First-principles data

formula, symmetry, case, method, result, experiment
ScTaRu2, Fm-3m, -, r2SCAN+rVV10, bulk modulus 225 GPa, -
Pd3RhSi8(111), "Pm-3m, #221", -, DFT (r2SCAN), WF 4.7 eV, -
Ga2AlN3, Imm2, (010) surface, r2SCAN+rVV10, VBM depth below vacuum 6.1 eV, -
1T-TiSe2, "P-3m1, #164", -, optB86b-vdW, D_calc 5.31 g/cm3; energy relative to competing phases -32 meV per atom; N(E_F) 0.31 per eV per atom, density = 5.26 g/cm³ (hexagonal)
Hf3Te2, I4/mmm, -, vdW-DF3-opt2, formation energy from the elements -0.6 eV per atom, -
SrCaYBiO6, P-1, -, DFT (r2SCAN), net magnetic moment μ 0.0 μB per atom, -
PdMn5S8, "C2/m, #12", -, DFT (r2SCAN), calculated electronic band gap 0.0 eV, -
WC-type VN, P-6m2, (11-22) surface, DFT-PBEsol, surface energy γ 3.5 J m⁻², -
CaGa5, P6/mmm, -, DFT (LDA), formation energy from the elements -0.2 eV per atom, -
Ta3Te4S2, C2/m, -, r2SCAN+rVV10, D_calc 8.22 g/cm3; energy relative to competing phases 37 meV per atom; cohesive energy per atom 5.25 eV per atom; N(E_F) 0.32 per eV per atom, -
In2MgGeN4, "I-42m, #121", -, G0W0 with spin-orbit coupling, calculated electronic band gap 2.1 eV, -
YLiI4, "P2/c, #13", -, "r2SCAN+U ΔSCF, scaled to measurement", "estimated E_abs (Ce³⁺, lowest 4f→5d) 3.15 eV", -